With GGA-PBEsol, we obtain for orthorhombic Co-Cu compound Co3Cu (Pmmm, no. 47) a mean atomic volume of 10.6 Å^3/atom.